| Formula | Space group | Case | Functional | Result |
|---|---|---|---|---|
| Au3AlGa2O6 | C2/m | on the lattice of Ag3AlGa2O6 | HISS | calculated min. direct gap 2.372 eV |
| Cd3Te2Cl2 | I213 | - | DFT-HSE06 | calculated min. direct gap 2.451 eV |
| CdBe2S2Se | Imm2 | uniaxially strained by +1.6% along [100] | WC | calculated min. direct gap 1.809 eV |
| Zn2Ge2P3Sb | C2 | uniaxially strained by -1.2% along [010] | GLLB-SC | calculated min. direct gap 1.245 eV |
| Cs3La3S3Te2Se | Cm | - | HISS | calculated min. direct gap 3.090 eV; hole effective mass (harmonic mean over directions) 0.682 m_e; modulus of rigidity (Hill average) 19.20 GPa; Young's modulus E in the Hill approximation 48.43 GPa; isotropic Poisson ratio (VRH) 0.261; longitudinal sound velocity vl (polycrystalline) 3.546 km s⁻¹ |
| ordered Ge0.8Sn0.2Te | R-3m | - | DFT-HSE06 | calculated min. direct gap 0.329 eV |
| LiZn2AlS4 | I-42m | - | mBJ | calculated min. direct gap 4.418 eV |
| Rb2MoO2S2 | C2/c | - | DFT-PBEsol | calculated min. direct gap 2.322 eV |